DFT results

a freestanding (100)-oriented Hf$_{0.5}$Zr$_{0.5}$O$_2$ thin film 6 cation layers thick, cut from the ferroelectric orthorhombic Pca2_1 phase (polar axis c, Hf and Zr in alternate planes, 1×2 cell, bare, doped with 2 Lu for Hf and 1 O vacancy per 51 Å² cell, dopants in the outermost cation layer at the face with the lower vacuum level before doping) was studied in PBEsol on r2SCAN+rVV10 geometries (remark: the same calculation in r2SCAN+rVV10 missed its lab check; the doped film is only metastable; includes a rearrangement of a face with the dopants in the middle), where its segregation energy from the film's middle (negative if favorable) equals -0.300 eV per Lu.
Within one-shot HSE06 on r2SCAN+rVV10 orbitals and geometries, a substrate-free TiO$_2$ film (tetragonal rutile, P42/mnm) with (110) orientation and 6 layers of cations (2×1 cell, bare, doped with 2 Lu for Ti and 1 O vacancy per 38 Å² cell, dopants in the outermost cation layer) (remark: the same calculation in r2SCAN+rVV10 missed its lab check) is found to have a segregation energy from the film's middle (negative if favorable) of -0.688 eV per Lu.